Formula; Theory; Interfacial energy [J/m2]
YIn on AlGaN2(10-10); r2SCAN meta-GGA; 0.11
TiC on a 3C-SiC(100) substrate; r2SCAN meta-GGA; 1.71
CoSi2 on a Si(111) substrate, with Au segregation; r2SCAN meta-GGA; 0.65
ScSi on a Si(100) substrate, with Ir segregation; r2SCAN meta-GGA; 0.72
NiSb on an InGaP2(001) substrate; r2SCAN meta-GGA; 0.87
NiSi2 on a Si(100) substrate, with S segregation; r2SCAN meta-GGA; 0.75
Ti5Si3 on a Si(111) substrate, with Au segregation; r2SCAN meta-GGA; 0.82
Ho on an AlSb(001) substrate; r2SCAN meta-GGA; -1.92